Calculated properties

When wurtzite GaN containing 50 at.% scandium relative to total cations ((0001) film with ε_xx = ε_yy = -3% in the film plane, one Ga24Sc24N48 SQS supercell, all dipoles reversed together via the layered hexagonal structure) is calculated with DFT (PBEsol), the spontaneous polarisation along c, taken as half the switched charge is 120.7 μC/cm².
We ran r2SCAN meta-GGA on wurtzite GaN containing 16.7 at.% boron relative to total cations ((0001) film with ε_xx = ε_yy = -1% in the film plane, one Ga40B8N48 SQS supercell, all dipoles reversed together via the layered hexagonal structure) and found that its spontaneous polarisation along c, taken as half the switched charge is 144.4 μC/cm².
When polar orthorhombic (Pca21) HfO2 (stress-free, uniform polarization reversal through the tetragonal structure) is calculated with DFT (PBEsol), the spontaneous polarisation along c, taken as half the switched charge is 54.4 μC/cm².
When wurtzite GaN containing 25 at.% scandium relative to total cations ((0001) film with ε_xx = ε_yy = -2% in the film plane, one Ga36Sc12N48 SQS supercell, all dipoles reversed together via the layered hexagonal structure) is calculated with DFT (PBEsol), the spontaneous polarisation along c, taken as half the switched charge is 130.9 μC/cm².